Simulation summary

r2SCAN + T-matrix and Boltzmann transport run on wurtzite ZnO (P63mc), interstitial Na, charge +1, no free-carrier scattering, averaged over directions (remark: this method missed its lab check on dopants that give free carriers; the defect's scattering is probably a little low) finished: κ_L at 300 K with 1 × 10¹⁷ defects/cm³ = 48.1 W/m·K, lattice thermal conductivity (LTC) with 1 × 10^18 defects/cm^3 at T = 300 K = 47.8 W/m·K, lattice thermal conductivity at 300 K for a defect concentration of 1 × 10¹⁹ cm⁻³ = 45.6 W/m·K, lattice thermal conductivity at 300 K for a defect concentration of 1 × 10²⁰ cm⁻³ = 33.5 W/m·K, 300 K lattice thermal conductivity at a defect density of 1E21 cm-3 = 14.7 W/m·K
HSE06 (partly with r2SCAN force constants) + T-matrix and Boltzmann transport run on β-Ga2O3 (C2/m, #12), Br replacing O, O_3c site (2 oct. Ga nearest neighbors), charge +1 e, defect conc. 1E20/cm³, w/o free-carrier scattering, directional avg. (remark: the same calculation in r2SCAN missed its lab check on dopants that give free carriers) finished: phonon thermal conductivity at 300 K with the defect's mass mismatch but unchanged force constants = 15.2 W/m·K
r2SCAN + T-matrix and Boltzmann transport run on monoclinic HfO2 (P21/c), As on Hf's site, charge +1, no free-carrier scattering, 1e20 defects/cm³, averaged over directions (remark: this method missed its lab check on dopants that give free carriers; the host's anharmonic force constants fit less well than usual) finished: phonon thermal conductivity at 300 K with the defect's mass mismatch but unchanged force constants = 12.5 W/m·K
PBEsol (partly with r2SCAN force constants) + T-matrix and Boltzmann transport run on 3C-SiC (F-43m), Cu on C's site, charge +2, 1 unpaired electron, no free-carrier scattering, 1e20 defects/cm³ (remark: the same calculation in r2SCAN missed its lab check on dopants that give free carriers; the defect's scattering is probably a little low; leaves out scattering by the defect's spin or reorientation; may not be converged in the phonon mesh; rough, as its electronic state depends on the k-points; sensitive to a small gap between the defect's levels) finished: lattice contribution to thermal conductivity at 300 K including boundary scattering with L_b = 20 nm = 26.3 W/m·K, lattice contribution to thermal conductivity at 300 K including boundary scattering with L_b = 100 nm = 50.6 W/m·K, lattice contribution to thermal conductivity at 300 K including boundary scattering with L_b = 1000 nm = 72.6 W/m·K